Computed values

Q: What does HSE06 on r2SCAN geometries give for an O atom (bonded to 3 In and 1 Ga; to 2 In and 1 Ga without the defect; 3.31 Å from the defect) at an O vacancy holding two H (charge 0; as two H on metals; the missing O was bonded to 2 In, 1 Ga and 1 Zn; nearest metals Zn at 1.9 Å, In at 2.2 Å, Ga at 2.3 Å, In at 2.6 Å and Zn at 3.1 Å) in non-crystalline In–Ga–Zn oxide with [In]:[Ga]:[Zn] = 2:1:2 (remark: such values missed their lab check; a learned potential made the glass; includes a lasting rearrangement of the glass)?
A: The ¹⁷O quadrupole coupling constant (C_Q) is 4.70 MHz.

Task: estimate the PBE0-D3(BJ)/SMD//B3LYP-D4 with 12 explicit outer waters result for the formation of the neutral complex [Ni(C2H2O2S)(H2O)4] from [Ni(H2O)6]²⁺ and C2H2O2S²⁻ with release of 2 H2O in aqueous solution (ligand, in any protonation state: thioglycolate) (remark: the same calculation in ωB97M-V/SMD missed its lab check; the method's mean absolute error on like measurements is 2.2 log units).
Answer: log stability constant (log₁₀ K) at 25 °C 9.1

Task: estimate the LDA result for GaN in the NaCl (B1) structure containing 58.3% scandium on the metal sites (stress-free, one quasi-random Sc28Ga20N48 cell) (remark: the same calculation in r2SCAN+rVV10 missed its lab check).
Answer: energy above the wurtzite phase -0.5 meV per formula unit

Task: estimate the ωB97M-V//PBE0-D3(BJ) result for gaseous MoOBr.
Answer: energy of the broken-symmetry doublet relative to the quartet 35.7 kJ/mol